Calculated properties

When TlMgGaI2Br4 (C2) is calculated with r²SCAN, the lowest optical phonon frequency at Γ (imaginary shown as negative) is 30.93 cm^-1, the mean electronic dielectric constant ε_∞ is 4.048 and the long-wavelength index of refraction (isotropic average) is 2.012. We ran r²SCAN on HfCrSi₂C₄ (P3m1, #156) and found that its lowest optical phonon frequency at Γ (imaginary shown as negative) is 53.74 cm^-1. We ran r²SCAN on K₂Tl₃InCl₆ (C2, #5) and found that its lowest optical phonon frequency at Γ (imaginary shown as negative) is -30.58 cm^-1, its mean electronic dielectric constant ε_∞ is 3.532 and its long-wavelength index of refraction (isotropic average) is 1.879. We ran r²SCAN on CsRbSn₂O₃ (R3̄m, #166) (-0.8% (101̄0) biaxial strain) and found that its lowest optical phonon frequency at Γ (imaginary shown as negative) is 50.91 cm^-1. When BaAg₂SnS₂Se₂ (C2, #5) is calculated with PET-OMat-S+D3(BJ) (machine-learned potential), the lowest optical phonon frequency at Γ (imaginary shown as negative) is 40.78 cm^-1. When Co₂Si (P6̄2m, #189) (in the Pd₂Si lattice) is calculated with r²SCAN, the lowest optical phonon frequency at Γ (imaginary shown as negative) is 103.8 cm^-1. When LaNiRuSi₂ (I4̄m2, #119) is calculated with HSE06, the lowest optical phonon frequency at Γ (imaginary shown as negative) is 139.1 cm^-1. We ran GGA-PBEsol on CdZnGe2Bi4 (I-4) and found that its lowest optical phonon frequency at Γ (imaginary shown as negative) is 17.37 cm^-1. When TlNaTeBr4Cl2 (C2) (on the lattice of KNaTeBr4Cl2) is calculated with r²SCAN, the lowest optical phonon frequency at Γ (imaginary shown as negative) is 11.53 cm^-1. We ran PET-OMat-S+D3(BJ) (machine-learned potential) on CaCdSe₂ (R3̄m, #166) and found that its lowest optical phonon frequency at Γ (imaginary shown as negative) is 91.74 cm^-1, its average lattice thermal conductivity at 300 K is 2.083 W/m-K, its phonon thermal conductivity κ_ph in the plane normal to c at 300 K is 2.030 W/m-K, its lattice thermal conductivity in the c direction at 300 K is 2.190 W/m-K and its direction-averaged lattice contribution to the thermal conductivity at 300 K with every element isotopically pure is 2.103 W/m-K. We ran SevenNet-l3i5 (machine-learned potential) on NbCoMo₄ (Cmm2, #35) and found that its lowest optical phonon frequency at Γ (imaginary shown as negative) is 49.55 cm^-1. When NiPt3 (Pmmm) (on the lattice of NiCu3) is calculated with r²SCAN, the lowest optical phonon frequency at Γ (imaginary shown as negative) is 116.2 cm^-1. We ran GGA-PBEsol on Mg3Cd3Se2Te4 (P3m1) (+1% biaxial strain in the (0001) plane, other dimensions held) and found that its lowest optical phonon frequency at Γ (imaginary shown as negative) is 20.76 cm^-1. When rhombohedral MoS₂ (applied [11̄00]–[0001] shear of +3.6%) is calculated with LDA, the lowest optical phonon frequency at Γ (imaginary shown as negative) is 289.8 cm^-1. When tetragonal YC2 (I4/mmm) (+2% uniaxial strain along [110]) is calculated with r²SCAN, the lowest optical phonon frequency at Γ (imaginary shown as negative) is 291.8 cm^-1. When HfSnO₄ (C2/c, #15) (-0.75% (100) biaxial strain) is calculated with GGA-PBEsol, the lowest optical phonon frequency at Γ (imaginary shown as negative) is 117.0 cm^-1, the mean electronic dielectric constant ε_∞ is 5.019 and the long-wavelength index of refraction (isotropic average) is 2.240.